First-principles data

Calculations on TiIn₂ (space group P4/mmm, No. 123) with DFT (PBEsol) yield a net spin moment of 0.16 μB per atom. With optB88-vdW, we obtain for WNi (space group Pm-3m, No. 221) (cell parameters taken from WMo) a net spin moment of 0.00 μB per atom.